{"formula": "orthorhombic SrMgSi2 (strontium magnesium silicide)", "sg": "Pnma", "case": "(410)-oriented surface, Si-terminated, with Si and 2 Si beneath", "xc": "r²SCAN", "tensile surface stress averaged over directions [N/m]": 1.0}
{"formula": "GaP (gallium phosphide)", "case": "Si_Ga–H_i complex", "xc": "r²SCAN", "transition level above valence band (+2/0) [eV]": 0.31}
{"formula": "orthorhombic MgSnN2", "case": "N_Sn center", "xc": "HSE", "transition level above valence band (+1/0) [eV]": 1.84, "transition level below conduction band (+1/0) [eV]": 0.43}
{"formula": "triclinic CaFe2(P2O7)2", "sg": "P-1", "case": "(01-1)-oriented surface, O-terminated, with O and O beneath, from the bulk band edges", "xc": "r²SCAN+U", "electron affinity [eV]": 5.12}
{"formula": "wurtsalt ZnZrN2", "sg": "P3m1", "case": "Co on Zr's site, in equilibrium with the phases into which the crystal would decompose", "xc": "r²SCAN with HSE06 band edges", "formation energy with Fermi level at valence band top (charge -3) [eV]": 8.92}
{"formula": "orthorhombic LiNdTi2O6 (lithium neodymium titanium oxide)", "sg": "Pmc21", "case": "(100)-oriented surface, terminated by a half layer of LiO, with O beneath, from the bulk band edges", "xc": "r²SCAN", "remark": "4f levels left out", "ionization potential [eV]": 7.55}
{"formula": "rhombohedral Sr2CuO2Br", "sg": "R-3m", "case": "self-localized hole", "xc": "r²SCAN", "trapping energy [eV]": 0.50, "level above valence band [eV]": 1.11, "distortion energy [eV]": 0.61, "hopping barrier [eV]": 0.14}
{"formula": "monoclinic CoNb2(P2O7)3", "sg": "P21/c", "case": "(010)-oriented surface, O-terminated, with O, a half layer of O and O beneath, from the bulk band edges", "xc": "r²SCAN+U", "ionization potential [eV]": 8.49}
{"formula": "hexagonal perovskite Ba3MgRu2O9", "case": "(10-10)-oriented surface, terminated by Ba2O2 (out of Ba2Ru2O2), with 2 O, 2 Ru (out of Ba2Ru2O2) and 4 O beneath", "xc": "r²SCAN", "outer atoms move out from slab middle (O) [Å]": -0.02, "outer atoms move out from slab middle (Ba) [Å]": -0.23}
{"formula": "MgS", "sg": "F-43m", "case": "neutral Mg vacancy, Mg-rich", "xc": "r²SCAN", "formation energy [eV]": 6.79}
{"formula": "SrCa2O3", "sg": "P-3m1", "case": "self-trapped hole", "xc": "r²SCAN", "trapping energy [eV]": 0.26, "level above valence band [eV]": 0.87, "distortion energy [eV]": 0.61}
{"formula": "WC-type ZrTe", "case": "pair of Te_Zr and Zr_Te antisite defects, charge: 0", "xc": "r²SCAN", "energy to exchange two nearby atoms [eV]": 5.07}